Computed values

Q: What does PET-OMat-S (machine-learned potential) give for HfSc5Rh4In6 [Amm2]?
A: The formation enthalpy is -0.66 eV per atom.

Q: What does PET-MAD-S 1.6 (machine-learned potential) give for Au5Ag6Sn [#71]?
A: The formation enthalpy is -0.03 eV per atom.

Task: estimate the HSE06 hybrid DFT result for RhCu5 [#123] (remark: doubtful: it includes the strain energy of another functional's geometry).
Answer: formation enthalpy 0.05 eV per atom

Task: estimate the r2SCAN meta-GGA result for NiCuAl3 [#160].
Answer: formation enthalpy -0.23 eV per atom

Task: estimate the r2SCAN meta-GGA result for YFe2GeP [#107].
Answer: formation enthalpy -0.62 eV per atom

Task: estimate the mBEEF result for Ta3Nb4C2N5 [P3m1] (remark: doubtful: it includes the strain energy of another functional's geometry).
Answer: formation enthalpy -0.92 eV per atom

Q: What does HSE06 hybrid DFT give for SrCaAl2O5 [#8]?
A: The formation enthalpy is -3.10 eV per atom.

Task: estimate the DFT (PBEsol) result for YTlSeTe [#187].
Answer: formation enthalpy -1.19 eV per atom

Q: What does PET-MAD-S 1.6 (machine-learned potential) give for HfPd5Al [#123]?
A: The formation enthalpy is -0.77 eV per atom.

Task: estimate the r2SCAN meta-GGA result for a sheet of Ta2W3S10 [Cm] (1 layer) (remark: doubtful: it includes the strain energy of another functional's geometry).
Answer: formation enthalpy -1.02 eV per atom

Task: estimate the r2SCAN meta-GGA result for a 2D slab of TiS5 [#63] (thickness 1 layer) (remark: doubtful: it includes the strain energy of another functional's geometry).
Answer: formation enthalpy -0.67 eV per atom

Q: What does r²SCAN+D3(BJ) give for HfAu5 [#65]?
A: The formation enthalpy is -0.27 eV per atom.

Experiment gives MgGeO3 (phase not stated) a formation enthalpy of -1208.3 kJ/mol (298 K).
Q: What does TM give for ilmenite-type MgGeO3?
A: The formation enthalpy is -2.29 eV per atom.

Q: What does DFT-LDA give for Li2BrI [#8] (remark: doubtful: it includes the strain energy of another functional's geometry)?
A: The formation enthalpy is -1.66 eV per atom.

Task: estimate the MS1 result for Pt5Ag6 [#12] (remark: doubtful: it includes the strain energy of another functional's geometry).
Answer: formation enthalpy 0.03 eV per atom

Q: What does DFT-LDA give for LaAgMo2O8 [#82] (remark: doubtful: it includes the strain energy of another functional's geometry)?
A: The formation enthalpy is -2.46 eV per atom.